At the DFT-LDA level, cesium ruthenium bromide (Cs2RuBr6) (Fm-3m, #225) (remark: doubtful: it includes the strain energy of another functional's geometry) shows a formation energy of -1.28 eV per atom.
At the PET-OMAD-S (machine-learned potential) level, hafnium aluminum sulfide (HfAlS) (P4/nmm, #129) shows a formation energy of -0.97 eV per atom.
At the DFT-LDA level, CdIn4P4Se (R3m) (remark: doubtful: it includes the strain energy of another functional's geometry) shows a formation energy of -0.26 eV per atom.
According to DFT-LDA, cesium rubidium sodium phosphide (CsRbNaP) (P63mc, #186) has a formation energy of -0.31 eV per atom.
According to RPA@r²SCAN, lithium scandium sulfide (LiScS2) (P-3m1, #164) has a formation energy of -2.07 eV per atom.
At the GGA-PBEsol level, CsIO6Sn (P312, #149) shows a formation energy of -1.16 eV per atom.
At the GGA-PBEsol level, radium strontium sulfide (Ra2SrS3) (Immm, #71) shows a formation energy of -2.03 eV per atom.
At the GGA-PBEsol level, lanthanum carbide (LaC) (I4/mmm, #139) shows a formation energy of 0.32 eV per atom.
At the r²SCAN level, AuRb3SSe (R3c, #161) shows a formation energy of -1.12 eV per atom.
At the GGA-PBEsol level, potassium lithium cadmium telluride (KLiCdTe2) (I-4m2, #119) shows a formation energy of -0.83 eV per atom.
At the GGA-PBEsol level, lithium magnesium tin selenide (Li2MgSnSe4) (I-4, #82) shows a formation energy of -0.92 eV per atom.
At the revTPSS level, the Pt-In compound Pt7In (Fm-3m, #225) shows a formation energy of -0.20 eV per atom.
At the HSE level, lithium cobalt tin oxide (Li2CoSnO4) (P2/m, #10) shows a formation energy of -1.80 eV per atom.
According to r²SCAN+D3(BJ)-ATM+SOC, the Zr-Au-Zn compound Zr3AuZn2 (P4mm, #99) has a formation energy of -0.34 eV per atom.
According to DFT-LDA, Cl2HfI4K2 (C2/m, #12) (remark: doubtful: it includes the strain energy of another functional's geometry) has a formation energy of -1.71 eV per atom.
At the r²SCAN level, HfTiZn (P4/nmm) shows a formation energy of 0.01 eV per atom.
According to r²SCAN+SOC, the Ba-Ca-Cu-Ag compound BaCaCu2Ag2 (P-3m1, #164) has a formation energy of -0.14 eV per atom.
According to GGA-PBEsol, Al2B6N5P3 (P3m1, #156) has a formation energy of -0.59 eV per atom.
According to PET-MAD-S 1.6 (machine-learned potential), Hf3NbRh2 (P4/mmm) has a formation energy of -0.61 eV per atom.
At the DFT-LDA level, KSi (P3m1) shows a formation energy of 0.01 eV per atom.
At the optB86b-vdW level, Cs4H4TeS3 (Cm) (remark: doubtful: it includes the strain energy of another functional's geometry) shows a formation energy of -0.71 eV per atom.
At the r²SCAN level, Al4GeAs2Se (I-42m) shows a formation energy of -0.53 eV per atom.
At the MACE-MPA-0 (machine-learned potential) level, barium lanthanum bismuth oxide (Ba2LaBiO6) (R-3, #148) shows a formation energy of -2.54 eV per atom.
According to optB86b-vdW, the V-Al compound V2Al (Cmcm, #63) (remark: doubtful: it includes the strain energy of another functional's geometry) has a formation energy of -0.15 eV per atom.